Compound, Symmetry, Method, Remark, Slope of ln(magnetic moment) vs. ln(volume), K [GPa]
Ce2AgO2Se2, P-4m2, r²SCAN, -, 0.61, 77.4
Ba4Y2Cu7O15, Cmmm, r²SCAN, -, 0.48, 117
MnInTiS3, Cmcm, r²SCAN, -, 0.37, 34.3
Mn2VS6, C2/m, r2SCAN+rVV10, -, 0.31, 30.8
Ti4MnRu5, P4/mmm, r²SCAN, -, 0.73, 215
MnZr4S8, F-43m, r²SCAN, -, 0.59, 59.5
TbMnSi, P4/nmm, r²SCAN, 4f moments left out, 0.62, 85.5
La2Co2AlC, Immm, r²SCAN, -, 5.09, 84.1
6H-perovskite Ba3BiRu2O9, -, r²SCAN, -, 0.08, 120
Ti2CoIn, C2/m, r²SCAN, -, 3.93, 110
Sc2C (discandium carbide), P-3m1, r²SCAN, -, 0.65, 79.9
La2AuZnGe2, Pmm2, r²SCAN, -, 1.56, 79.8